At the transition-state theory on optB88-vdW//r2SCAN+rVV10 (no better than guessing on published processes) level, the initial uptake of (cyclopentadienyl)tris(dimethylamido)hafnium after the inhibitor pyridine (100 Pa; a full layer wherever it stays) on bare copper(111) versus amorphous HfO2, OH coverage 6.7 nm⁻² (P_prec = 10 Pa) (remark: r2SCAN+rVV10 missed its lab check on sticking probabilities; first steps on ideal surfaces, not a film's selectivity; one patch of a glass that a learned potential made; this approach missed its lab check on selectivity; uptake on Cu(111) is rough) shows a log10 of the uptake selectivity for Cu(111) over HfO2 (ratio of rates) at 150 °C of -0.1, a log10 of the uptake selectivity for Cu(111) over HfO2 (ratio of rates) at 250 °C of -0.8 and a log10 of the uptake selectivity for Cu(111) over HfO2 (ratio of rates) at 350 °C of -1.6.